Computed values

According to PBE0-D3(BJ)/SMD//B3LYP-D4, the aqueous cleavage of the Hf-N bond of Hf(OH)3-NH2 (a cluster model of the oxidised surface of a nitride of Hf) by HF with H3O⁺ (3 further explicit waters, etchant at 1 mol/L, its parts already together, a path on which the metal first binds the new group) (remark: this method missed its lab check; the change with temperature is unreliable; the metal has fewer neighbors than in many solids, so may react far more easily than its film; the metal may hold too few waters; ωB97M-V's barriers on metals are below measured ones) has a log10 of the Eyring rate per bond in s⁻¹ (80 °C, 1 mol/L of preassociated etchant) of 6.1.

According to ωB97M-V//ωB97X-D3(BJ), gas-phase abstraction from Al(C2H5)3 by atomic oxygen to form Al(CH3CH)(C2H5)2 and OH has a reaction enthalpy at 298 K of -43.9 kJ/mol, a Gibbs energy of reaction at 100 °C and 1 bar of -56.2 kJ/mol, a Gibbs energy of reaction at 200 °C and 1 bar of -59.8 kJ/mol, a Gibbs energy of reaction at 300 °C and 1 bar of -63.5 kJ/mol and a Gibbs energy of reaction at 400 °C and 1 bar of -67.2 kJ/mol.

According to optB88-vdW//rev-vdW-DF2, the reaction Si2H6* + Cl* → SiH3SiH2* + HCl* on Si-terminated tetragonal WSi2(112) precovered with 8.0 Cl per nm² (1.24 nm² cell) (remark: the same calculation in rev-vdW-DF2 missed its lab check on clean surfaces' barriers; the layer has a lower arrangement that the search missed; the barrier may be too high, as the path starts above the reactants' lowest state; the surface itself rearranges; the layer rearranges into a higher form than its reference, and a lower one may exist; may include a further rebuilding of the surface) has an energy of the transition state less that on the clean surface, both relative to the gas of 1.65 eV.

At the r2SCAN+rVV10 level, the band of the scissor of NH2 bonded to Hf and Si (3 modes per cell) at the reacting site after the step N-H* + HfBr4 → N-HfBr3* + HBr on β-Si3N4(0001) with 6.0 NH2 and 6.0 NH per nm² (1.5 nm² cell) (remark: not checked against measurements; the product may have lower forms) shows an infrared intensity (per cell, field normal to the surface) of 25 km/mol.

According to r2SCAN+rVV10, the band of the C-H stretch of CH bonded to two C and Ru (5 modes per cell) at the reacting site after the step O-H* + RuCpEt(CO)2 → O-Ru(C5H5)(CO)2* + C2H6 on α-cristobalite SiO2(101) surface with 4.9 single silanol groups per nm² (computational cell 1.6 nm² in area) (remark: such values missed their lab check in r2SCAN+rVV10; the product may have lower forms) has a harmonic wavenumber (intensity-weighted mean) of 3241 cm-1, an anharmonic wavenumber (Morse estimate) of 3118 cm-1 and a harmonic wavenumber with D in place of H of 2409 cm-1.

At the rev-vdW-DF2 level, H2 on Al/Rh-terminated RhAl(110) with 8.9 preadsorbed CH3 per nm² (slab area 1.01 × 10⁻¹⁴ cm² per cell) shows a H-H bond length within the adsorbate of 0.75 Å.

At the DD-RSH-CAM level, Ru on Ge's site in rutile GeO2 (space group P42/mnm) (remark: a further charge may be stable) shows a lowest stable charge of -1 e.

At the DFT-r2SCAN level, H_i in 3C-silicon carbide (space group F-43m) (μ_tot(q = 0) = 1 μB, μ_tot(q = -1) = 0 μB, q = 0 in a metastable atomic configuration) (remark: one charge is never the lowest (negative U)) shows a mass-weighted displacement ΔQ between the charge states (0/-1) of 0.88 amu^½ Å and a largest displacement of an atom between the charge states (0/-1) of 0.07 Å.